{"compound": "(111) L12 Pt3Mn surface", "space_group": "Pm-3m, #221", "system": "slab thickness = 4.5 Å", "method": "LDA (VWN)", "spin polarisation near the Fermi level [%]": 2.29, "largest on-site spin moment [μ_B]": 3.955}
{"compound": "orthorhombic GeC7", "space_group": "Amm2, #38", "method": "PET-OMat-S (machine-learned potential)", "atomic volume [Å³ per atom]": 7.3}
{"compound": "HfTiO4", "space_group": "C2/m", "system": "(001) surface, 6.5 Å film", "method": "optB88-vdW", "calculated smallest direct gap [eV]": 3.801}
{"compound": "trigonal Sc2YN3", "space_group": "P-3m1, #164", "system": "neutral N self-interstitial, 24-atom supercell, referenced to the pure elements", "method": "PET-OMat-S (machine-learned potential)", "E_form [eV]": 3.09}